Simulation summary

compound & case & functional & remark & E$_{ea}$ relative to the bulk conduction-band edge (mean of both sides) [eV] \\
\hline
free-standing HfO$_{2}$ slab (parent phase: monoclinic P21/c, orientation: (100), cation layers: 4) & before adsorption & one-shot HSE06 on r2SCAN+rVV10 orbitals and geometries & not checked against measurements; the k-mesh can miss a band edge & 2.92 \\